Calculations on the tin-titanium pair (Sn_Hf–Ti_Hf) in monoclinic hafnium oxide in P21/c, no. 14 (charge +1, spin 1/2, about C1 symmetry, nucleus: O with 1 Sn at 2.03 Å and 2 Hf at 2.07 to 2.18 Å, 2.8 Å from the atom with the most spin) with hybrid DFT (HSE06) yield a ¹⁷O principal hyperfine coupling constant (smallest in magnitude) of 0.88 MHz, a ¹⁷O A-tensor eigenvalue of intermediate magnitude of 1.19 MHz, a ¹⁷O A-tensor eigenvalue of largest magnitude of -13.1 MHz and a core-polarization contribution to the ¹⁷O isotropic hyperfine coupling constant of 3.70 MHz.
With hybrid DFT (HSE06), we obtain for Ca on Al's site next to La on Al's site in α-Al2O3 in R-3c (charge 0, spin 1/2, about C1 symmetry, nucleus: O with 2 Al at 1.87 to 1.92 Å, 1 O at 2.14 Å, 1 La at 2.18 Å and 1 Ca at 2.24 Å, 2.14 Å from the atom with the most spin) a ¹⁷O principal hyperfine coupling constant (smallest in magnitude) of -2.97 MHz, a ¹⁷O A-tensor eigenvalue of intermediate magnitude of -3.42 MHz, a ¹⁷O A-tensor eigenvalue of largest magnitude of -212 MHz and a core-polarization contribution to the ¹⁷O isotropic hyperfine coupling constant of 58.5 MHz.